amorphous InGaZnO4, H atom (neighbours In at 1.86 Å (which has 5 O), In at 1.88 Å (4 O); nearest O at 2.63 and 2.63 Å) at an O vacancy holding one H (charge +1; as H on metal; the missing O was bonded to 2 In and 1 Zn; nearest metals In at 2.1 Å, In at 2.1 Å, Zn at 2.3 Å, Ga at 2.9 Å and Zn at 3.1 Å) | HSE06 on r2SCAN geometries (remark: such values missed their lab check, which had only other elements; a learned potential made the glass; the structure isn't a minimum in HSE06) | quadrupolar coupling C_Q(²H): 0.071 MHz | asymmetry η_Q of the quadrupole coupling tensor: 0.14